Calculated properties

RPBE//rev-vdW-DF2 run on reaction Ru(cod)(CO)3* → Ru(cyclo[CCH2CH2CHCHCH2CH2CH])(CO)3* + H* on Ru(0001) precovered with 7.5 O per nm², 1.59 nm² cell, cod: 1,5-cyclooctadiene finished: E_a,app (from the gas-phase reactant) = 0.91 eV, transition-state energy relative to that on the clean surface, both referenced to the gas phase = 1.57 eV
RPBE//rev-vdW-DF2 run on reaction Mo(PhMe)2* → Mo(cyclo[C(CH2)CHCHCHCHCH])(PhMe)* + H* on Mo(110) precovered with 9.1 CO per nm², supercell area of 1.75 nm² (remark: any barrier to entering the layer is left out) finished: E_a,app (from the gas-phase reactant) = 1.68 eV